With r²SCAN+SOC, we obtain for n-type conduction in AuInS in P2_1/c, no. 14 (remark: The undoped crystal's own electrons and holes change the coefficient by 10 μV/K or more up to 10¹⁸ per cm³ at 900 K, and the second set's often at heavier doping and lower temperature too. Those values hang on the gap, and on giving electrons and holes the same relaxation time. r2SCAN usually makes a gap too narrow. HSE06 gives these bands a gap of 1.37 eV) a Seebeck coefficient at 900 K (doping 1e+18 per cm³) of -644 μV/K, a Seebeck coefficient at 900 K (doping 1e+19 per cm³) of -476 μV/K, a Seebeck coefficient at 900 K (doping 1e+20 per cm³) of -281 μV/K and a Seebeck coefficient at 900 K (doping 1e+21 per cm³) of -110 μV/K.

Calculations on n-type conduction in high-temperature monoclinic BiPO4 with HSE06+SOC yield a Seebeck coefficient at 900 K (doping 1e+18 per cm³) of -793 μV/K, a Seebeck coefficient at 900 K (doping 1e+19 per cm³) of -595 μV/K, a Seebeck coefficient at 900 K (doping 1e+20 per cm³) of -397 μV/K and a Seebeck coefficient at 900 K (doping 1e+21 per cm³) of -200 μV/K.

With HSE06+SOC, we obtain for electrons in YCuSnSeS2 in Cmcm a Seebeck coefficient at 900 K (doping 1e+18 per cm³) of -677 μV/K, a Seebeck coefficient at 900 K (doping 1e+19 per cm³) of -479 μV/K, a Seebeck coefficient at 900 K (doping 1e+20 per cm³) of -282 μV/K and a Seebeck coefficient at 900 K (doping 1e+21 per cm³) of -107 μV/K.

With HSE06+SOC, we obtain for p-type carriers in Ga(NH3)F3 in Aem2, no. 39 (remark: The holes are so heavy that they may hop rather than move in bands, which the calculation assumes) a Seebeck coefficient at 900 K (doping 1e+18 per cm³) of 891 μV/K, a Seebeck coefficient at 900 K (doping 1e+19 per cm³) of 693 μV/K, a Seebeck coefficient at 900 K (doping 1e+20 per cm³) of 494 μV/K and a Seebeck coefficient at 900 K (doping 1e+21 per cm³) of 295 μV/K.

With r²SCAN+SOC, we obtain for n-type conduction in YbMgGa4 in P-6m2, no. 187 (remark: The undoped crystal's own electrons and holes change the coefficient by 10 μV/K or more up to 10²¹ per cm³ at 300 K, up to 10²¹ at 600 K and up to 10²¹ at 900 K, and the second set's often at heavier doping and lower temperature too. Those values hang on the overlap, and on giving electrons and holes the same relaxation time. r2SCAN can close a real gap. HSE06 gives these bands no gap) a Seebeck coefficient at 900 K (doping 1e+18 per cm³) of -64 μV/K, a Seebeck coefficient at 900 K (doping 1e+19 per cm³) of -63 μV/K, a Seebeck coefficient at 900 K (doping 1e+20 per cm³) of -63 μV/K and a Seebeck coefficient at 900 K (doping 1e+21 per cm³) of -57 μV/K.

Calculations on n-type conduction in ordered Cs0.5K0.5ClO4 in R-3m, no. 166 with HSE06+SOC yield a Seebeck coefficient at 900 K (doping 1e+18 per cm³) of -556 μV/K, a Seebeck coefficient at 900 K (doping 1e+19 per cm³) of -359 μV/K and a Seebeck coefficient at 900 K (doping 1e+20 per cm³) of -174 μV/K.

Calculations on n-type conduction in Ge3Te2Se in P-3m1, no. 164 with r²SCAN+SOC (remark: The undoped crystal's own electrons and holes change the coefficient by 10 μV/K or more up to 10¹⁸ per cm³ at 300 K, up to 10¹⁹ at 600 K and up to 10²⁰ at 900 K, and the second set's often at heavier doping and lower temperature too. Those values, of which some even have their sign reversed, hang on the gap, and on giving electrons and holes the same relaxation time. r2SCAN usually makes a gap too narrow. HSE06 gives these bands a gap of 0.29 eV) yield a Seebeck coefficient at 900 K (doping 1e+18 per cm³) of 40 μV/K, a Seebeck coefficient at 900 K (doping 1e+19 per cm³) of -14 μV/K, a Seebeck coefficient at 900 K (doping 1e+20 per cm³) of -262 μV/K and a Seebeck coefficient at 900 K (doping 1e+21 per cm³) of -174 μV/K.

With HSE06+SOC, we obtain for p-type carriers in V2WO8 in Cm, no. 8 a Seebeck coefficient at 900 K (doping 1e+18 per cm³) of 805 μV/K, a Seebeck coefficient at 900 K (doping 1e+19 per cm³) of 607 μV/K, a Seebeck coefficient at 900 K (doping 1e+20 per cm³) of 410 μV/K and a Seebeck coefficient at 900 K (doping 1e+21 per cm³) of 222 μV/K.

With hybrid DFT (HSE06), we obtain for p-type carriers in TbVO4 in I4_1/amd, no. 141 a Seebeck coefficient at 900 K (doping 1e+18 per cm³) of 879 μV/K, a Seebeck coefficient at 900 K (doping 1e+19 per cm³) of 681 μV/K, a Seebeck coefficient at 900 K (doping 1e+20 per cm³) of 482 μV/K and a Seebeck coefficient at 900 K (doping 1e+21 per cm³) of 286 μV/K.

With r²SCAN+SOC, we obtain for p-type carriers in SrZnHf2N4 in Cmcm, no. 63 (remark: The undoped crystal's own electrons and holes change the coefficient by 10 μV/K or more up to 10¹⁸ per cm³ at 900 K, and the second set's often at heavier doping and lower temperature too. Those values hang on the gap, and on giving electrons and holes the same relaxation time. r2SCAN usually makes a gap too narrow. HSE06 gives these bands a gap of 1.57 eV) a Seebeck coefficient at 900 K (doping 1e+18 per cm³) of 468 μV/K, a Seebeck coefficient at 900 K (doping 1e+19 per cm³) of 553 μV/K, a Seebeck coefficient at 900 K (doping 1e+20 per cm³) of 362 μV/K and a Seebeck coefficient at 900 K (doping 1e+21 per cm³) of 180 μV/K.

With HSE06+SOC, we obtain for p-type carriers in MgAl2Se4 in I-4, no. 82 a Seebeck coefficient at 900 K (doping 1e+18 per cm³) of 800 μV/K, a Seebeck coefficient at 900 K (doping 1e+19 per cm³) of 602 μV/K, a Seebeck coefficient at 900 K (doping 1e+20 per cm³) of 404 μV/K and a Seebeck coefficient at 900 K (doping 1e+21 per cm³) of 212 μV/K.

With HSE06+SOC, we obtain for p-type carriers in As2S3 in C2/m, no. 12 a Seebeck coefficient at 900 K (doping 1e+18 per cm³) of 730 μV/K, a Seebeck coefficient at 900 K (doping 1e+19 per cm³) of 539 μV/K, a Seebeck coefficient at 900 K (doping 1e+20 per cm³) of 342 μV/K and a Seebeck coefficient at 900 K (doping 1e+21 per cm³) of 152 μV/K.

With HSE06+SOC, we obtain for p-type carriers in Sr4P2Te in Fd-3m, no. 227 a Seebeck coefficient at 900 K (doping 1e+18 per cm³) of 797 μV/K, a Seebeck coefficient at 900 K (doping 1e+19 per cm³) of 599 μV/K, a Seebeck coefficient at 900 K (doping 1e+20 per cm³) of 400 μV/K and a Seebeck coefficient at 900 K (doping 1e+21 per cm³) of 203 μV/K.

With r²SCAN+SOC, we obtain for holes in CaTe2O5 in P21/c a Seebeck coefficient at 900 K (doping 1e+18 per cm³) of 796 μV/K, a Seebeck coefficient at 900 K (doping 1e+19 per cm³) of 598 μV/K, a Seebeck coefficient at 900 K (doping 1e+20 per cm³) of 399 μV/K and a Seebeck coefficient at 900 K (doping 1e+21 per cm³) of 204 μV/K.

Calculations on p-type carriers in Si(CN2)2 in Pn-3m, no. 224 with r²SCAN+SOC yield a Seebeck coefficient at 900 K (doping 1e+18 per cm³) of 804 μV/K, a Seebeck coefficient at 900 K (doping 1e+19 per cm³) of 606 μV/K, a Seebeck coefficient at 900 K (doping 1e+20 per cm³) of 407 μV/K and a Seebeck coefficient at 900 K (doping 1e+21 per cm³) of 208 μV/K.

With HSE06+SOC, we obtain for p-type carriers in hexagonal ZnIn2S4 in P-3m1, no. 164 a Seebeck coefficient at 900 K (doping 1e+18 per cm³) of 301 μV/K, a Seebeck coefficient at 900 K (doping 1e+19 per cm³) of 550 μV/K, a Seebeck coefficient at 900 K (doping 1e+20 per cm³) of 358 μV/K and a Seebeck coefficient at 900 K (doping 1e+21 per cm³) of 159 μV/K.

With r²SCAN+SOC, we obtain for holes in Sr3SiO5 in I4/mcm a Seebeck coefficient at 900 K (doping 1e+18 per cm³) of 854 μV/K, a Seebeck coefficient at 900 K (doping 1e+19 per cm³) of 656 μV/K, a Seebeck coefficient at 900 K (doping 1e+20 per cm³) of 457 μV/K and a Seebeck coefficient at 900 K (doping 1e+21 per cm³) of 258 μV/K.

Calculations on n-type conduction in beta′-Mg9Si5 with HSE06+SOC yield a Seebeck coefficient at 900 K (doping 1e+18 per cm³) of -42 μV/K, a Seebeck coefficient at 900 K (doping 1e+19 per cm³) of -94 μV/K, a Seebeck coefficient at 900 K (doping 1e+20 per cm³) of -207 μV/K and a Seebeck coefficient at 900 K (doping 1e+21 per cm³) of -85 μV/K.

Calculations on p-type carriers in Ba2YInSe5 in Cmc2_1, no. 36 with r²SCAN+SOC yield a Seebeck coefficient at 900 K (doping 1e+18 per cm³) of 674 μV/K, a Seebeck coefficient at 900 K (doping 1e+19 per cm³) of 477 μV/K, a Seebeck coefficient at 900 K (doping 1e+20 per cm³) of 284 μV/K and a Seebeck coefficient at 900 K (doping 1e+21 per cm³) of 116 μV/K.

With r²SCAN+SOC, we obtain for n-type conduction in zinc blende BeO a Seebeck coefficient at 900 K (doping 1e+18 per cm³) of -638 μV/K, a Seebeck coefficient at 900 K (doping 1e+19 per cm³) of -441 μV/K, a Seebeck coefficient at 900 K (doping 1e+20 per cm³) of -247 μV/K and a Seebeck coefficient at 900 K (doping 1e+21 per cm³) of -89 μV/K.

Calculations on holes in MgP4O11 in P21/c with HSE06+SOC (remark: The holes are so heavy that they may hop rather than move in bands, which the calculation assumes) yield a Seebeck coefficient at 900 K (doping 1e+18 per cm³) of 791 μV/K, a Seebeck coefficient at 900 K (doping 1e+19 per cm³) of 592 μV/K, a Seebeck coefficient at 900 K (doping 1e+20 per cm³) of 393 μV/K and a Seebeck coefficient at 900 K (doping 1e+21 per cm³) of 189 μV/K.

Calculations on holes in Y(SeO3)F in P21/c with r²SCAN+SOC yield a Seebeck coefficient at 900 K (doping 1e+18 per cm³) of 813 μV/K, a Seebeck coefficient at 900 K (doping 1e+19 per cm³) of 615 μV/K, a Seebeck coefficient at 900 K (doping 1e+20 per cm³) of 416 μV/K and a Seebeck coefficient at 900 K (doping 1e+21 per cm³) of 216 μV/K.

Calculations on p-type carriers in NdCuOTe in P4/nmm, no. 129 with hybrid DFT (HSE06) yield a Seebeck coefficient at 900 K (doping 1e+18 per cm³) of 707 μV/K, a Seebeck coefficient at 900 K (doping 1e+19 per cm³) of 509 μV/K, a Seebeck coefficient at 900 K (doping 1e+20 per cm³) of 311 μV/K and a Seebeck coefficient at 900 K (doping 1e+21 per cm³) of 124 μV/K.

With r²SCAN+SOC, we obtain for electrons in LuAsSe in Pnma (remark: The undoped crystal's own electrons and holes change the coefficient by 10 μV/K or more up to 10¹⁹ per cm³ at 300 K, up to 10²⁰ at 600 K and up to 10²⁰ at 900 K, and the second set's often at heavier doping and lower temperature too. Those values hang on the gap, and on giving electrons and holes the same relaxation time. r2SCAN usually makes a gap too narrow) a Seebeck coefficient at 900 K (doping 1e+18 per cm³) of -108 μV/K, a Seebeck coefficient at 900 K (doping 1e+19 per cm³) of -115 μV/K, a Seebeck coefficient at 900 K (doping 1e+20 per cm³) of -152 μV/K and a Seebeck coefficient at 900 K (doping 1e+21 per cm³) of -79 μV/K.